Simulation summary

Compound	Symmetry	System	Theory	Result	experimental value
Cu3Au-type PtNi₃	-	Ag replacing Pt (Ag_Pt), x_Ag = 12.5%	GGA-PBE	length of lattice vector a 3.659 Å; average distance from the dopant site to its 12 nearest neighbors 2.613 Å; relative change in mean atomic volume 0.323 %	-
Ti	Fm-3m	substitutional Hf (Hf_Ti), substitution level 1/27	GGA-PBE	length of lattice vector a 4.124 Å; average distance from the dopant site to its 12 nearest neighbors 2.950 Å; relative change in mean atomic volume 1.150 %	-
wulfenite (PbMoO₄)	-	W replacing Mo (W_Mo), substitution level 1/4	r²SCAN	length of lattice vector a 5.462 Å; unit-cell parameter c 12.06 Å; average distance from the dopant site to its 4 nearest neighbors 1.787 Å; relative change in mean atomic volume 0.198 %	-
Al2AsSb	P3m1	-	GGA-PBEsol	length of lattice vector a 4.176 Å; unit-cell parameter c 6.889 Å; density ρ 4.000 g/cc; avg. NN distance r_NN 2.520 Å; minimum nearest-neighbour distance 2.473 Å	-
HfSnS₄	P-3m1	Sb replacing Hf (Sb_Hf), x_Sb = 25%	PBE+D3(BJ)	length of lattice vector a 3.663 Å; unit-cell parameter c 11.58 Å; average distance from the dopant site to its 6 nearest neighbors 2.600 Å; relative change in mean atomic volume 1.322 %	-
ThNi₂Ge₂	I4/mmm	Sb replacing Ge (Sb_Ge), +0.75% biaxial strain in the (001) plane (indexed on the ordered cell), 25% Sb doping	GGA-PBEsol	length of lattice vector a 4.165 Å; unit-cell parameter c 9.815 Å; average distance from the dopant site to its 5 nearest neighbors 2.566 Å; relative change in mean atomic volume 2.979 %	-
Ni₂MnIn	Fm-3m	-	GGA-PBE	length of lattice vector a 6.054 Å; density ρ 8.596 g/cc; avg. NN distance r_NN 2.621 Å; minimum nearest-neighbour distance 2.621 Å	a = 6.071 Å (L2_1, X-ray diffraction)
GaAlPSb	R3m	Sn replacing Sb (Sn_Sb) (next to 1 Al and 3 Ga), substitution level 1/8	GGA-PBEsol	length of lattice vector a 4.076 Å; unit-cell parameter c 40.66 Å; average distance from the dopant site to its 4 nearest neighbors 2.575 Å; relative change in mean atomic volume -0.246 %	-
ordered TiSi₀.₅Ge₀.₅	C2/m	-	r²SCAN	length of lattice vector a 8.487 Å; b 3.653 Å; unit-cell parameter c 4.417 Å; density ρ 5.362 g/cc; avg. NN distance r_NN 2.617 Å; ∠(a, c) of the conventional cell 117.3 degrees	-
SnSSe	-	free-standing 2D crystal	GGA-PBE	length of lattice vector a 3.785 Å; avg. NN distance r_NN 2.657 Å; distance between the outermost atomic planes 3.073 Å; mean nearest-neighbour (NN) distance of tin for a coordination number of 6 2.672 Å	-
Mg₃Pt₂Al	Fd-3m	-	GGA-PBEsol	length of lattice vector a 11.78 Å	a = 11.802 Å (ordered NiTi2 type)
ordered W₀.₅Mo₀.₅Te₂	P-3m1	As replacing Te (As_Te) (site 3 of 4), substitution level 1/24	rVV10	length of lattice vector a 3.595 Å; unit-cell parameter c 28.18 Å; average distance from the dopant site to its 3 nearest neighbors 2.566 Å; relative change in mean atomic volume -1.212 %	-